Calculated properties

TS2 of aqueous HF/H3O⁺ etching of the Si-N bond in SiF3-NHSiF3, a silicon nitride cluster, 3 further explicit waters, etchant at 1 mol/L, its parts already together, associative path; at this point: H transfer / ωB97M-V/SMD//B3LYP-D4 / Si–N(leaving group) Wiberg bond index 0.57 / IAO charge on the central Si atom 2.06 e / IAO charge on the leaving N -1.09 e